DFT results

When Sn4TeSSe2 (space group P4/mmm, tetragonal) ((3,3) superlattice) is calculated with DFT (PBEsol) (remark: doubtful: differences from other cells or methods may come from unequal k-meshes, smearings or other settings), the volume is 28.2 Å³/atom.

We ran SevenNet-l3i5+D3(BJ) (machine-learned potential) on InAlO3 (space group P63/mmc, hexagonal) and found that its volume is 11.1 Å³/atom.